Computed values

According to HSE06 on r²SCAN+rVV10 geometries, a free-standing (110) film of 6 cation layers cut from tetragonal (P42/nmc) HfO2 (indexed on a 3.6 × 3.6 × 5.2 Å cell, with 2 × (O replaced by NH) on each face per 26 Å² cell) (remark: not checked against measurements; it may have no barrier to the lower form; sensitive to the arrangement of H; only metastable; the k-mesh can miss a band edge) has a mean IE of the two faces of 5.12 eV, an average electron affinity (EA) of the top and bottom surfaces of 1.46 eV and a theoretical E_gap (counting any surface states) of 3.65 eV. According to r²SCAN+rVV10, a free-standing ZrO2 slab (parent phase: monoclinic P21/c, orientation: (001), cation layers: 6) (27 Å² surface cell, 1 HF added to each of the top and bottom faces) (remark: not checked against measurements; sensitive to the arrangement of H; the k-mesh can miss a band edge) has a mean IE of the two faces of 7.86 eV, an average electron affinity (EA) of the top and bottom surfaces of 3.58 eV and a theoretical E_gap (counting any surface states) of 4.27 eV. At the r²SCAN+rVV10 level, a freestanding Hf0.5Zr0.5O2 membrane with (111) faces and 3 cation layers, derived from the polar oIII polymorph (Pca2_1) (4 H2O adsorbed per side and 1 H⁺ moved to the negative side from the positive side for every 45 Å², alternately stacked Hf and Zr planes, polar direction parallel to c) (remark: the same calculation in HSE06 missed its lab check; some molecules are loosely bound and turn easily; sensitive to the arrangement of H; the k-mesh can miss a band edge) shows an ionisation energy from the bulk band edge (polarisation's positive face) of 6.23 eV and an IP (bulk VBM, P⁻ surface) of 5.38 eV.